DFT results

VZn₂Al (P4/mmm, no. 123), (100)-plane biaxial strain: -2%; DFT-LDA; density of electronic states g(E) within roughly 0.2 eV on either side of the Fermi level: 0.311 states/eV per atom; mean Fermi velocity ⟨vF⟩: 4.622 10⁵ m/s; energy difference ΔE with respect to the unstrained lattice: 9.708 meV atom⁻¹; average in-plane stress (σxx + σyy)/2 (tensile > 0): -6.262 GPa
Fe₂CoIn (P4/mmm, no. 123); PET-OMat-S (machine-learned potential); Voigt–Reuss–Hill shear modulus: 53.43 GPa; E_VRH: 141.6 GPa; elastic stiffness constant C11: 169.0 GPa; elastic stiffness constant C12: 139.0 GPa; elastic stiffness constant C13: 100.9 GPa; elastic stiffness constant C33: 195.5 GPa
Sn₅MgO₆ (P4mm, no. 99), at a pressure of 6 GPa; r²SCAN+D3(BJ); mean atomic volume: 15 A^3/atom
chalcopyrite copper aluminum sulfide (I-42d, no. 122), uniaxial [100] strain of +2%; revPBE+D3(BJ); directionally averaged hole effective mass (harmonic mean): 0.749 m₀ [measured: unstrained CuAlS2 (I-42d): hole mass 1.1 m_e (single crystal, heavy holes, topmost valence band V1, from exciton translation mass 1.0-1.3, exciton reflectivity analysis)]
Bi₂SeTe₂ (R-3m, no. 166); DFT-LDA; mean atomic volume: 31 A^3/atom
MoSSe, atomically thin sheet; DFT-LDA (remark: doubtful); IP: 6.3 eV
TaRuCN (P3m1); GGA-PBEsol; mean atomic volume: 11 A^3/atom
Al₂SeS, atomically thin sheet, biaxial in-plane strain ε = +1%; GGA-PBEsol (remark: doubtful); E_vac − E_CBM: 4.1 eV